| formula | symmetry | case | functional | remark | result |
|---|---|---|---|---|---|
| V_O in a-In-Ga-Zn-O (In:Ga:Zn = 4:2:3) | - | independent structural model 6 with 168 atoms | HISS + transition-state theory with r2SCAN prefactors | a learned potential made the glass; not checked against measurements; corrected for the glass's own relaxation | log10 of the defect's diffusivity in cm²/s (charge +2, at 100 °C) -17.8 |
| TiSi (titanium monosilicide) | Pnma | rearranged defect that replaces one Ti with B | r2SCAN | not checked against measurements | formation energy relative to that of interstitial B next to a vacancy of Ti -0.21 eV |